- La₁₄AlSn (P4/mmm), V_La× center (site 2 of 5), 32-atom cell, from the pure elements: BLYP (remark: doubtful: it includes the strain energy of another functional's geometry) defect formation enthalpy ΔH_f 0.99 eV
- VW₂Si₆ (C222): DFT-PBEsol DOS near E_F (about ±0.4 eV) 0.278 states/eV per atom
- ZnGaNO (Pmc2₁), (0 1 0) facet, 5.6 Å film: HLE17 electron affinity χ 4.76 eV
- tetragonal scheelite BiVO₄, As_V center, 1 in 4: hybrid DFT (HSE06) (remark: doubtful: it includes the strain energy of another functional's geometry) ΔE_sub 3.91 eV
- BaMgB₂O₅ (C2), Rb_Ba center, 1 in 6: PBEsol+D3(BJ) total spin magnetic moment of the cell 0.993 μB, largest single-site spin moment (m_max) 0.086 μB
- Ru3Rh3Co (R3m), (11-20) surface, 5.3 Å film: DFT (r2SCAN) work function Φ 4.56 eV
- Fe₁₃Ge₃ (Pm-3m): rMS-RPBEl DOS near E_F (about ±0.4 eV) 0.778 states/eV per atom, spin polarization near E_F -34.41 %, largest single-site spin moment (m_max) 2.634 μB
- Sc₄S₃ (Cmmm), V_Sc× center (4-fold site), 28-atom cell: r²SCAN+D3(BJ) DOS near E_F (about ±0.4 eV) 0.514 states/eV per atom
- AgGa₃Al (P6₃mc), (10-10) facet, 7.7 Å film: hybrid DFT (HSE06) DOS near E_F (about ±0.2 eV) 0.277 states/eV per atom
- O1-NiO₂ (P-3m1), Cu_Ni center, 1 in 9: rVV10 total spin magnetic moment of the cell 0.999 μB, largest single-site spin moment (m_max) 0.420 μB
- Fr₂Ag₄Cu₂Te₃S (Cm): PET-MAD-S 1.6 (machine-learned potential) (remark: doubtful: it relaxed to a cell whose proportions differ from the given one's by over 8%) formation energy from the elements -0.38 eV/atom
- Ru4Cu3O12 (Im-3), N substituting for O, 1 in 24: r²SCAN+D3(BJ)-ATM (remark: doubtful: it includes the strain energy of another functional's geometry) ΔE_sub 2.21 eV